Simulation summary

Ti (titanium) [P6_3/mmc, hexagonal], diffusion of interstitial O by RPBE on rescaled r2SCAN geometries (remark: the same calculation in r2SCAN missed its lab check on diffusivities) -> migration barrier for 3D diffusion without ZPE correction 1.93 eV, 3D diffusion barrier with r2SCAN zero-point correction 1.91 eV
HfO2 (hafnium oxide) [P2_1/c, monoclinic], baddeleyite form, lattice parameters a < b < c, monoclinic angle β = 100°, under (011)[100] shear stress only by r²SCAN -> strain perpendicular to the slip plane at a shear strain of 1.4% 0.1 %, strain perpendicular to the slip plane at a shear strain of 3.5% 0.2 %, strain perpendicular to the slip plane at a shear strain of 7% 0.5 %, strain perpendicular to the slip plane at a shear strain of 8.8% 0.6 %, strain perpendicular to the slip plane at a shear strain of 10.5% 0.8 %, strain perpendicular to the slip plane at a shear strain of 11.4% 1.0 %
clean platinum (111) surface, dichlorobis(cyclopentadienyl)hafnium adsorbed, 1.07 nm² supercell by transition-state theory on optB88-vdW//r2SCAN+rVV10 (remark: not checked against measurements; a lower, reacted state exists; its electronic state is in doubt) -> activation energy for molecular desorption from the Arrhenius equation at 250 °C 1.24 eV, log10 of the rate constant for non-dissociative desorption in s⁻¹ at 150 °C 3.3, log10 of the rate constant for non-dissociative desorption in s⁻¹ at 250 °C 6.2, log10 of the rate constant for non-dissociative desorption in s⁻¹ at 350 °C 8.1, log10 of the rate constant for non-dissociative desorption in s⁻¹ at 450 °C 9.4
AlN (aluminum nitride) [P6_3mc, hexagonal], ordered Mn-for-Al substitution (1 per 8 Al sites), wurtzite phase, neutral Al7MnN8 cell with P3m1 symmetry, sheared on the (10-10) plane in the [-12-10] direction, all other stresses relaxed to zero by r²SCAN -> length of the most stretched Mn–N bond at 17.5% shear strain 2.073 angstrom, length of the most stretched Mn–N bond at 21% shear strain 2.114 angstrom, length of the most stretched Mn–N bond at 21.9% shear strain 2.127 angstrom, length of the most stretched Mn–N bond at 22.8% shear strain 2.151 angstrom, length of the most stretched Mn–N bond at 24.5% shear strain 2.233 angstrom
4H-SiC(0001), with one OH on each top Si atom, reaction O-H* + HfCl4 → O-HfCl3* + HCl, 0.98 nm² cell by r2SCAN+rVV10 (remark: not checked against measurements; on the hexagonally stacked one of this polytype's two terraces) -> ΔE_r for forming the adsorbed products from the non-interacting reactants -1.43 eV, energy of the separated products relative to the separated reactants -1.04 eV, E_des of the gaseous product 0.39 eV
methyl-terminated amorphous SiO2 with residual OH (2.8 Si-CH3 and 1.4 OH per nm²), a model of SiOCH, reaction C2H3O2* + H2 → AcOH + H* at a full inhibitor layer of acetic acid (bound by AcOH + OH* → C2H3O2* + H2O; 0.7 per nm²), 1.45 nm² slab cell, gas phase at 10 Pa by transition-state theory on ωB97M-V//r2SCAN+rVV10 (remark: r2SCAN+rVV10 missed its lab check on layers' densities and losses; one patch of a glass that a learned potential made; the slab may have a lower form) -> lg(r_net / s⁻¹) per site, competing pathways excluded, T = 150 °C -17.7, lg(r_net / s⁻¹) per site, competing pathways excluded, T = 250 °C -13.9, lg(r_net / s⁻¹) per site, competing pathways excluded, T = 350 °C -11.3, lg(r_net / s⁻¹) per site, competing pathways excluded, T = 450 °C -9.4
a shorted capacitor of wurtzite GaN (0001) between Si-ended CoSi2(111) electrodes, 8 cation planes thick, fluorite-type CoSi2 strained to fit the film, abrupt single-domain model, at the interface that the polarization points away from by r2SCAN+rVV10 (remark: not checked against measurements; an electrode reconstructed) -> d_int (last cation plane of the film to first plane of the electrode) 2.42 angstrom, vertical buckling in the electrode's terminating layer at the interface 0.01 angstrom, Bader charge per unit area of the electrode half nearer the interface 6.36 e/nm², Bader atomic charge averaged over the film's outermost N atoms -1.73 e, maximum N–cation rumpling at the film's termination (positive for N outward) 0.70 angstrom
single gas-phase pair of neutral Ga and Zr atoms, lowest state found, E(AB) − E(A) − E(B) by scalar-relativistic PBE0 (remark: not checked against measurements) -> V(r = 2.2 Å) -0.985 eV, V(r = 2.4 Å) -1.751 eV
HCl on the 2×1 Si(100) surface, each dimer half OH- and half H-terminated, with the OH ends all on one side of the row, molecular adsorbate, areal density 0.85 nm⁻² by r2SCAN+rVV10 -> Cl-H(ads)···O hydrogen bond length (shortest, H···O) 1.54 angstrom, maximum change in Cl–H bond length upon adsorption 0.078 angstrom
bare W(110), O atom (in CO; bonded to C, and to 2 W of the surface) of the adsorbed product of the step Mo(CO)6 → Mo(CO)5* + CO*, coverage 0.88 per nm² by RPBE ΔSCF on r2SCAN+rVV10 geometries (remark: its lab check passed, but had no case like this; the product may have lower forms) -> binding energy E_b of the oxygen 1s level with respect to the Fermi energy after calibration to one experimental line 531.84 eV
amorphous Si4O5N2, one Kr atom, at one cell's bottleneck, in a ring of 6 Si, 3 N and 3 O atoms, centred 1.98 Å from the nearest atom of the undisturbed glass, closest contact Kr to O 2.69 Å by PBE0-D3(BJ) on r2SCAN+rVV10 geometries (remark: not checked against measurements; a learned potential made the glass) -> E_a for permeation (highest transition state on the easiest route through the glass vs. the free gas) 2.47 eV, bottleneck energy of the easiest diffusion path through the glass, relative to the most stable site 2.74 eV
gas-phase reaction H2O + Si(CH3)(OSiH3)3 → CH4 + Si(OH)(OSiH3)3, second reactant: a molecular model of a methyl; surface modeled: a low-k organosilicate by PBE0-D3(BJ)//ωB97X-D3(BJ) (remark: not checked against measurements) -> ΔH_r(T = 298 K) -98.7 kJ/mol